Crystal & System & Theory & Bader charge of the In atom in charge state +1 [e] \\
\hline
cubic strontium titanium oxide & In on the Ti site & r²SCAN & 1.97 \\